| Formula | Space group | Case | Functional | Remark | d_NN(Sc–N) at q = -3 [angstrom] | Sc off-site displacement, q = -3 [angstrom] |
|---|---|---|---|---|---|---|
| alpha-silicon nitride | #159 | Si-site Sc, on the 6c site with 4 N neighbours at a mean 1.74 Å | r²SCAN | this charge state isn't settled | 1.99 | 0.16 |